Calculated properties

1. Pt on Ti's site in amorphous Ti47N33O20, mean over sites: DFT-r2SCAN (remark: not checked against measurements; a learned potential made the glass; other atoms move most in some hops; some hops don't start from their lowest state; only 1 site gave a value; sites were chosen for an easy hop of the host's atom) barrier to hop into a neighbouring Ti vacancy 0.64 eV
2. 4H-carborundum (P63mc, hexagonal), As_{Si}-Mg_{Si} pair, 4H polytype, charge +1, spin 1, on the hexagonal site of Si and the quasi-cubic site of Si, about Cs symmetry, nucleus: As with 4 C at 1.87 to 1.94 Å, part of the defect, 5.0 Å from the atom with the most spin: DFT-HSE06 (remark: the isotropic part lacks core polarization; in a test radical the isotropic part was over 25% off the all-electron value) isotropic ⁷⁵As hyperfine coupling a 0.49 MHz, axial ⁷⁵As hyperfine coupling b (A∥ = a + 2b) 0.61 MHz
3. perovskite BaTiO3 with 1 Mg and 1 W both substituting for Ti per 8 formula units, most stable configuration found, cell and ions fully relaxed, Cm symmetry: r2SCAN+rVV10 (remark: not checked against measurements) mean bond length of Ba 2.837 Å, shortest bond of Ba 2.744 Å, effective coordination number of Ba 11.8, largest displacement of Ba from its ideal site 0.14 Å, mean bond length of Ti 1.951 Å, shortest bond of Ti 1.832 Å
4. the reaction Ir(C2H4)2(acac)(g) + 7 H2O(g) → Ir(s) + 9 CO(g) + 29/2 H2(g), acac: acetylacetonate: ωB97M(2) with measured sublimation enthalpies (remark: the same calculation in ωB97M-V missed its lab check) reaction enthalpy at 298 K 10.41 eV
5. an O vacancy holding one H in amorphous InGaZnO4 of low density (5.24 g/cm³): DD-PBE0 (remark: a learned potential made the glass; not checked against measurements) standard deviation over sites of the lowest single-hop barrier (charge +1, from H on metal to a hydroxyl) 0.33 eV
6. elementary step HCOOH(ad) → HCOO(ad) + H(ad) on acac-modified Ru(10-15) (ligand density 1.8 nm⁻²), 1.69 nm² cell, acac: acetylacetonate: r2SCAN+rVV10//rev-vdW-DF2 (remark: the same calculation in rev-vdW-DF2 missed its lab check on clean surfaces' barriers; the barrier may be far too high, as the path may not begin at the reactant's lowest pose; the clean surface's value is doubtful; the clean surface's cell may differ in width) energy of the transition state less that on the clean surface, both relative to the gas -0.35 eV
7. reaction Hf(CH3)(NH2)Cp2* → Hf(NH2)Cp2* + CH3* on Hf/N-terminated HfN(100): RPBE//rev-vdW-DF2 activation barrier from the adsorbed reactant 0.60 eV
8. dangling bond of Si3≡C• type near the SiO2 interface with both polar faces of 4H-SiC (model 3), 0.7 Å into the 4H-SiC from interface 2, the C face, (000-1), of 4H-SiC against SiO2, total charge 0, reaction: C• + H2 → C-H + H: HSE06 + transition-state theory with a kT/h prefactor (remark: one path at one site in one model; this method missed its lab check) log10 of the zero-point-corrected forward rate per second (at 125 °C) 10.8, log10 of the zero-point-corrected forward rate per second (at 400 °C) 11.9
9. amorphous-phase SrTiO3, reaction Sr-O + HF → Sr-F + H-O of one molecule with one Sr-O bond, at a representative 2.65 Å Sr–O bond, with the attacked Sr coordinated by 7 O, and the leaving O by 1 Ti and 3 Sr at 101°, 116° and 125° to that bond: PBE0-D3(BJ) on r2SCAN+rVV10 geometries (remark: the same calculation in r2SCAN+rVV10 missed its lab check on reaction energies; a learned potential made the glass; other bonds change too; the search is unsure in glasses with a metal; the molecule falls apart with no barrier) reaction energy (from the free gas and the empty glass, negative if favourable) -0.94 eV
10. anatase titanium(IV) oxide (I41/amd, tetragonal), N_{O}, overall spin moment 1 μB when the defect charge is +2, 0 μB when it is +1, metastable arrangement when it is +2: HISS (remark: one charge is never the lowest (negative U); this method missed its lab check) transition level above valence band (+2/+1) 3.05 eV, transition level below conduction band (+2/+1) 1.41 eV
11. Si(110) (rest of the surface covered with H), reaction PH2* + H* → PH* + H2(g) (elimination from an adsorbed fragment; the group's H leaves with the other site's H) at two bonded surface atoms (Ge-PH2 and Ge-H), slab area 1.25 nm² per cell: rev-vdW-DF2//r2SCAN+rVV10 (remark: not checked against measurements; the path's product lies well above the lowest) reaction energy (to the separated products) 1.99 eV, reaction energy (to the adsorbed products, before desorption) 1.91 eV, desorption energy of the gaseous product 0.08 eV
12. amorphous In-Ga oxide (In:Ga = 1:5), O atom (bonded to 3 Ga at 1.87 to 2.03 Å), defect-free, quenched sample 8: r2SCAN with semicore states (remark: such values missed their lab check; a learned potential made the glass) quadrupole coupling C_Q of ¹⁷O 3.10 MHz
13. ZrSiO4 (I41/amd), interstitial H, charge +1, C1 symmetry: PBEsol at r2SCAN's lattice bond length H-O (at the defect) 1.025 Å, distance H···O (to the nearest acceptor that the defect's H faces) 1.756 Å
14. amorphous 5:1:3 indium-gallium-zinc oxide, Ga atom (bonded to 5 O; 3.63 Å from the defect) at interstitial H (charge +1; as a hydroxyl; nearest metals Zn at 2.3 Å, Zn at 2.4 Å, Zn at 2.6 Å, In at 2.8 Å and Zn at 3.0 Å): HSE06 on r2SCAN geometries (remark: such values missed their lab check; a learned potential made the glass) quadrupole coupling C_Q of ⁷¹Ga 12.8 MHz
15. bare TiC(100), ordered monolayer of the phosphonic acid C4H11O3P (R-PO(OH)2 → RPO3H* + ½ H2, R = butyl): r2SCAN+rVV10 on rev-vdW-DF2 geometries (remark: not checked against measurements; a small difference, which magnifies errors) reaction energy per added molecule (on going from 3.06 to 3.57 per nm², negative if favourable) -2.3 eV, reaction energy per added molecule (on going from 3.57 to 4.29 per nm², negative if favourable) -2.1 eV
16. amorphous-phase Y2Si2O7, reaction Si-O + NH3 → Si-NH2 + H-O of one molecule with one Si-O bond, single typical site, bond length 1.64 Å, target Si coordination: 4 O, leaving O coordination: 1 Si and 2 Y, angles to the bond at O: 121°, 128°: transition-state theory on r2SCAN+rVV10 (remark: not checked against measurements; a learned potential made the glass; other bonds change too; the search is unsure in glasses with a metal; the highest of 4 saddles; the H passes by way of another atom; includes the molecule's move from another atom, where it may react more easily; rough, as the saddle's unstable mode wasn't resolved; a higher saddle may lie on the way; no tunnelling or back reaction) log10 of the rate constant in s⁻¹ (once the molecule is beside the bond, 400 °C) -5.1, log10 of the rate constant in s⁻¹ (once the molecule is beside the bond, 900 °C) 2.3